Q: What does DFT (PBEsol) give for cubic Ga3BN4 (#215)?
A: The enthalpy of mixing ΔH_mix from the F-43m end members GaN and BN is 191.4 meV/atom.

Task: estimate the rSCAN result for cubic GaB3N4 (#215) (remark: doubtful: it includes the strain energy of another functional's geometry).
Answer: enthalpy of mixing ΔH_mix from the F-43m end members GaN and BN 394.6 meV/atom